Simulation summary

We ran r2SCAN meta-GGA on polar orthorhombic (Pca21) HfO2 with Lu on 12.5% of the cation sites and Ta on 12.5% of the cation sites (stress-free, one quasi-random Hf24Lu4Ta4O64 cell, uniform polarization reversal through the tetragonal structure) (remark: the same calculation in r2SCAN+rVV10 missed its lab check; real films switch at far lower fields) and found that its E$_{c}$,int from the path's maximum slope, forward direction is 14.3 MV/cm and its intrinsic coercive field for backward switching, from the steepest slope of the energy path is 15.8 MV/cm.
We ran GGA-PBEsol on Mg/Hf co-substituted wurtzite Al$_{0.67}$Sc$_{0.33}$N with cation-site fractions of 2.08% Mg and 2.08% Hf (0 GPa, one Al$_{30}$Sc$_{16}$HfMgN$_{48}$ quasirandom supercell, spatially uniform +P to −P switching through P6_3/mmc) (remark: the same calculation in r2SCAN+rVV10 missed its lab check; real films switch at far lower fields) and found that its E$_{c}$,int from the path's maximum slope, forward direction is 7.6 MV/cm and its intrinsic coercive field for backward switching, from the steepest slope of the energy path is 6.8 MV/cm.